Calculated properties

LaZn<sub>5</sub>Ga<sub>2</sub> in Immm was studied in r²SCAN, where its lattice parameter along the a axis equals 4.101 Å, its lattice parameter b equals 7.105 Å and its c equals 9.787 Å.